Simulation summary

Rh2CoSe6, (100) film, about 9 Å thick (on the ordered crystal's own axes) / PBEsol / electron work function: 4.97 eV
Zr3CuAl3Si2 (space group P31m), In substituting for Al, 1 in 9 / HSE06 / average DOS within approximately ±0.4 eV of the Fermi level: 0.283 states/eV per atom
MgIrCoAl(110) surface (space group F-43m), 12.6 Å film / HSE06 / total magnetic moment per atom: 0.37 Bohr magnetons per atom
CsHgBrI2(010) surface (space group P2_1/m), 10.1 Å film / HISS / calculated lowest direct band-gap energy E_dir: 3.652 eV